Simulation summary

At the r2SCAN level, TiCrC2 (R-3m, #166) (remark: doubtful) shows a density of states within about 0.2 eV of the Fermi energy of 0.468 states/eV per atom and a Fermi-surface average of v_F of 2.992 10⁵ m/s.
According to PBEsol, HfMoCN (11-20) (P3m1, #156) (5.9 Å thick layer) has a density of states within about 0.2 eV of the Fermi energy of 0.606 states/eV per atom.
At the r2SCAN level, W2Cr5 (110) (C2/m, #12) (4.0 Å thick layer) (remark: doubtful) shows a density of states within about 0.2 eV of the Fermi energy of 1.024 states/eV per atom.
According to r2SCAN, FePtNi2 (Pmmm, #47) has a density of states within about 0.2 eV of the Fermi energy of 0.774 states/eV per atom, a Fermi-surface average of v_F of 3.395 10⁵ m/s, a spin polarization around the Fermi energy of -58.46 % and a largest local spin magnetic moment μ_spin of 3.143 Bohr magnetons.
At the vdW-DF-cx level, NiRu (110) (P4/mmm, #123) (10.9 Å thick layer) shows a density of states within about 0.2 eV of the Fermi energy of 1.528 states/eV per atom.
At the revPBE level, the (010) surface of W4Mo (Fmmm) (6.7 Å film) shows a density of states within about 0.2 eV of the Fermi energy of 0.918 states/eV per atom.
At the PBE level, W2CSi (11-20) (P-6m2, #187) (7.4 Å thick layer) shows a density of states within about 0.2 eV of the Fermi energy of 0.482 states/eV per atom.
At the PBEsol level, TiN (001) (4.2 Å thick layer) shows a density of states within about 0.2 eV of the Fermi energy of 0.516 states/eV per atom.
At the PBE level, a (110) slab of RuAl (~8 Å thick, outermost Al replaced by Si) shows a density of states within about 0.2 eV of the Fermi energy of 0.657 states/eV per atom.
At the vdW-DF-C09 level, CrTaO4 (100) (Cmmm, #65) (12.9 Å thick layer) shows a density of states within about 0.2 eV of the Fermi energy of 0.329 states/eV per atom, a spin polarization around the Fermi energy of 61.31 % and a largest local spin magnetic moment μ_spin of 2.734 Bohr magnetons.
According to PBE, mitrofanovite Pt3Te4 (10-11) (6.9 Å thick layer) has a density of states within about 0.2 eV of the Fermi energy of 0.436 states/eV per atom.
At the PBE level, TaRe (Cmmm) shows a density of states within about 0.2 eV of the Fermi energy of 0.510 states/eV per atom and a Fermi-surface average of v_F of 7.034 10⁵ m/s.
According to PBEsol, the (010) surface of PbSi3CGe3 (Cm) (7.7 Å film) has a density of states within about 0.2 eV of the Fermi energy of 0.276 states/eV per atom.
At the PBE level, a (110) film of TiSi (about 7 Å thick, with N for the outermost Si) shows a density of states within about 0.2 eV of the Fermi energy of 0.908 states/eV per atom.
At the r2SCAN+D4 level, L12 MgAg3 (111) (7.1 Å thick layer) shows a density of states within about 0.2 eV of the Fermi energy of 0.447 states/eV per atom.
At the r2SCAN+rVV10 level, PdAuSn8 (010) (C222, #21) (5.8 Å thick layer) (remark: doubtful) shows a density of states within about 0.2 eV of the Fermi energy of 0.173 states/eV per atom.
According to MS2, a (0001) slab of Pb (~12 Å thick, outermost Pb replaced by Sn) has a density of states within about 0.2 eV of the Fermi energy of 0.544 states/eV per atom.
According to LDA, the (100) surface of TiNiSi2 (Pmn21) (7.6 Å film) has a density of states within about 0.2 eV of the Fermi energy of 0.437 states/eV per atom.
According to RPBE, NiFe (11-20) (P-6m2, #187) (6.2 Å thick layer) has a density of states within about 0.2 eV of the Fermi energy of 0.968 states/eV per atom, a spin polarization around the Fermi energy of -71.29 % and a largest local spin magnetic moment μ_spin of 3.130 Bohr magnetons.
At the LDA level, Re3N (11-20) (P-6m2, #187) (5.6 Å thick layer) shows a density of states within about 0.2 eV of the Fermi energy of 0.651 states/eV per atom.
At the r2SCAN level, the (101) surface of SrFe2As2 (I4/mmm) (3.8 Å film) shows a density of states within about 0.2 eV of the Fermi energy of 0.320 states/eV per atom, a spin polarization around the Fermi energy of 14.14 % and a largest local spin magnetic moment μ_spin of 2.591 Bohr magnetons.
At the PBE level, a (110) film of TaC (about 8 Å thick) shows a density of states within about 0.2 eV of the Fermi energy of 0.433 states/eV per atom.
According to SCAN, hcp Cu has a density of states within about 0.2 eV of the Fermi energy of 0.320 states/eV per atom and a Fermi-surface average of v_F of 10.06 10⁵ m/s.
According to rev-vdW-DF2, an atomically thin sheet of ordered Hf0.5Zr0.5SeTe (P2/m, #10) (4-layer-thick film) has a density of states within about 0.2 eV of the Fermi energy of 0.190 states/eV per atom.
According to r2SCAN, Mo (111) (4.5 Å thick layer) (remark: doubtful) has a density of states within about 0.2 eV of the Fermi energy of 0.564 states/eV per atom.
At the PBE level, WGeSi (C2/m) shows a density of states within about 0.2 eV of the Fermi energy of 0.185 states/eV per atom.
According to PBEsol, the (100) surface of LaFe2AsN (Cmcm) (5.8 Å film) (remark: doubtful) has a density of states within about 0.2 eV of the Fermi energy of 1.013 states/eV per atom.
According to r2SCAN, CoNi6 (100) (C2/m, #12) (9.9 Å thick layer) has a density of states within about 0.2 eV of the Fermi energy of 1.129 states/eV per atom, a spin polarization around the Fermi energy of -74.77 % and a largest local spin magnetic moment μ_spin of 1.927 Bohr magnetons.
According to PW91, delafossite PtCoO2 (11-20) (4.2 Å thick layer) has a density of states within about 0.2 eV of the Fermi energy of 0.873 states/eV per atom.
At the PBEsol level, ordered Sc2In0.5Ga0.5 (11-20) (P-6m2, #187) (9.9 Å thick layer) shows a density of states within about 0.2 eV of the Fermi energy of 1.250 states/eV per atom.
According to PW91, Cu4Al3 (100) (C2/m, #12) (12.7 Å thick layer) has a density of states within about 0.2 eV of the Fermi energy of 0.272 states/eV per atom.
At the LDA level, a (100) slab of SnSb (~9 Å thick, outermost Sn replaced by Pb) shows a density of states within about 0.2 eV of the Fermi energy of 0.404 states/eV per atom.